crystal & space group & case & functional & result \\
\hline
trigonal KAm2Br6 & P-31m & - & HSE06 & calculated VBM–CBM gap 0.18 eV \\
hexagonal LaHBr2 & P63/mmc & hole carriers & HSE06 with spin–orbit coupling & peak τ-scaled power factor σS²/τ at 300 K 8.1 ×10¹⁰ W/(m K² s); peak τ-scaled power factor σS²/τ at 600 K 21 ×10¹⁰ W/(m K² s); peak τ-scaled power factor σS²/τ at 900 K 28 ×10¹⁰ W/(m K² s) \\
MgIrF6 & P312 & - & r2SCAN & magnitude of ms(Ir) with SOC 0.07 μ_B \\
zincblende GeSi & F-43m & interstitial F atom & HSE06 & (+/-) defect level above the top of the valence band 0.38 eV; (+/-) defect level below the bottom of the conduction band 0.72 eV \\